Sr2AlNbO6 (Fm-3m), Sr vacancy by r²SCAN with HSE06 band edges (remark: further charges may be stable) → E(+2/−1) - E$_{VBM}$ 0.25 eV, E$_{CBM}$ - E(+2/−1) 4.27 eV, E(−1/−2) - E$_{VBM}$ 0.49 eV, E$_{CBM}$ - E(−1/−2) 4.02 eV
silicon (Si), complex of a substitutional In impurity and an interstitial Ni atom by r2SCAN → binding energy of the complex (energy cost of separating the pair) for $\mathrm{In_{Si}}$′ + $\mathrm{Ni_{i}}^{×}$ → ($\mathrm{In_{Si}}$-$\mathrm{Ni_{i}}$)′ 0.11 eV
Ti$_7$SiN$_8$ (Fm-3m), isolated Al solute atom by r2SCAN (remark: it replaces Si) → enthalpy of dissolution per solute atom at saturation -1.71 eV, relaxation volume ΔV$_{rel}$ 1.2 Å³ per solute atom
(11-20)-oriented Sr$_6$ScGa(BO$_3$)$_6$ surface (R-3), top layer SrO, then Sr, from the bulk band edges by r2SCAN → electron affinity χ -1.04 eV
β-gallium oxide (C2/m), complex of a Zn atom occupying a Ga lattice site and a Ga self-interstitial by PBE0 → binding energy of the complex (energy cost of separating the pair) for $\mathrm{Zn_{Ga}}$′ + $\mathrm{Ga_{i}}^{•••}$ → ($\mathrm{Zn_{Ga}}$-$\mathrm{Ga_{i}}$)$^{••}$ 2.22 eV
La$_2$ZnPdO$_6$ (P2$_1$/c), O vacancy, atomic position 4e: 0.34, 0.21, 0.05 by DD-RSH-CAM (remark: further charges may be stable) → E(+2/+1) - E$_{VBM}$ 1.02 eV, E$_{CBM}$ - E(+2/+1) 2.65 eV, E(+1/0) - E$_{VBM}$ 1.93 eV, E$_{CBM}$ - E(+1/0) 1.73 eV
(11-20)-oriented Ag$_2$Ga surface (P-62m), top layer 2 Ga (out of 3 Ga), then Ag and, on the other side, top layer Ga (out of 3 Ga), then 2 Ag by r2SCAN → averaged surface energy E$_{surf}$ 0.94 J/m^2, azimuthally averaged mean surface stress (tensile > 0) 1.7 N/m
(310)-oriented Hf$_4$ZrN$_5$ surface (I4/m), top layer Hf$_4$ZrN$_5$, then Hf$_4$ZrN$_5$ by r2SCAN → work function φ 2.15 eV